DFT results

AlIn3Ga2P2Sb4 (space group C2) by DFT (LDA) -> volume 27.7 Å³ per atom
copper (Cu) (space group #225) by PBE+D3 -> calculated band gap 0.00 eV [experiment: band gap = 0 eV (a metal, no gap)]
Ti₈C₅ (space group #166), Oᵢ⁰ defect, 26-atom host supercell, chemical potentials taken from the elemental phases by DFT-PBEsol (remark: doubtful: it includes the strain energy of another functional's geometry) -> defect formation energy -6.07 eV
Pb₄SnS₃Te₂ (space group #107) by PET-OMAD-S (machine-learned potential) -> lowest optical phonon at the zone centre (negative if imaginary) -30.62 cm⁻¹